Task: estimate the HSE06 on r2SCAN geometries result for an O atom (bonded to 2 In and 2 Zn; 3.23 Å from the defect) at an O vacancy holding two H (charge +2; as one H on metal and a hydroxyl; the missing O was bonded to 3 In and 1 Zn; nearest metals In at 2.2 Å, In at 2.4 Å, Zn at 2.5 Å, In at 3.1 Å and In at 3.2 Å) in a-InGaZnO (In:Ga:Zn = 1:3:6) (remark: such values missed their lab check; a learned potential made the glass).
Answer: quadrupole coupling C_Q of ¹⁷O -2.50 MHz

Task: estimate the LAK on r2SCAN geometries result for an O atom (bonded to 1 Ga and 2 Zn; to 1 Ga and 3 Zn without the defect; 3.46 Å from the defect) at an O vacancy holding two H (charge 0; as two H on metals; the missing O was bonded to 1 Ga and 3 Zn; nearest metals Zn at 2.0 Å, Ga at 2.2 Å, Zn at 2.3 Å, Zn at 2.3 Å and Ga at 3.3 Å) in amorphous Ga-Zn oxide (Ga:Zn = 1:2) (remark: such values missed their lab check; a learned potential made the glass).
Answer: quadrupole coupling C_Q of ¹⁷O -2.38 MHz